* the reaction NbI5* → NbI4* + I* on Si-terminated NbSi2(10-12) precovered with 5.2 I per nm², 1.53 nm² cell: RPBE//rev-vdW-DF2 (remark: any barrier to entering the layer is left out; only an estimate, as no saddle converged; the top lies below the separated reactants or products) transition-state energy relative to the gas-phase reactant -0.10 eV